Computed values

compound	system	method	remark	transition level above valence band of Si0.75Ge0.25 (-1/-2) [eV]
B on Si's site with added H near the interface of pseudomorphic Si0.75Ge0.25 on Si(001)	0.7 Å into the Si from interface 1	r2SCAN	one site in one model; a metastable level in HSE06; the passivant doesn't stay bonded at the defect; the same calculation in HSE06 missed its lab check	0.26